First-principles data

BaNb2O3(AsO4)2 in R-3m, no. 166 | r²SCAN | ρ_calc 4.33 g/cm3 | energy above the convex hull of competing phases 13 meV/atom | cohesive energy 5.55 eV per atom
rubidium hexachlorotechnetate(IV) in Fm-3m, no. 225 | HSE | computed minimum direct band gap 3.31 eV